Computed values

H abstraction from N2H4* to give NH2NH* and H* on Mo(110) bearing 1.1 PhEt per nm², 1.75 nm² cell, PhEt: ethylbenzene by r²SCAN+rVV10//rev-vdW-DF2 (remark: not checked against measurements) -> energy of reaction with all species adsorbed separately -1.40 eV
low-density amorphous form of SiO2, reaction Si-O + H2O → Si-OH + H-O of one molecule with one Si-O bond, attack on Si bonded to 4 O, cleaving one typical 1.61 Å bond to O that bridges 2 Si at 146° by r²SCAN+rVV10 (remark: this method missed its lab check on reaction energies; the glass is a bond-switching model) -> net reaction energy E_rxn (reference: molecule in vacuum and empty glass matrix, negative values favorable) 0.34 eV
a-TiO2 with an OH site density of 4.1 sites/nm², reaction [C2H3O2]* + MoCl5 → Cl* + [C2H3O2]MoCl4* at a full inhibitor layer of acetic acid (bound by AcOH + OH* → C2H3O2* + H2O; 4.1 per nm²), less one molecule per cell,, A = 1.46 nm² per cell by HSE06-D3(BJ)//r²SCAN+rVV10 (remark: not checked against measurements; one patch of a glass that a learned potential made; other bonds change too) -> reaction energy from the separated reactants to the adsorbed products -0.71 eV
reaction Ru(CH3CH)Cp(CO)2* → RuCp(CO)2* + CH3CH* on Ru(10-15) by optB88-vdW//rev-vdW-DF2 (remark: this method puts whole depositions too far uphill) -> energy of reaction with all species adsorbed separately -1.46 eV